First-principles data

RuPd2Co3Si3 (Amm2)
functional: PET-OMat-S (machine-learned potential)
bulk modulus K: 201 GPa

ScInGa2O6 (R3)
functional: SevenNet-l3i5 (machine-learned potential)
bulk modulus K: 178 GPa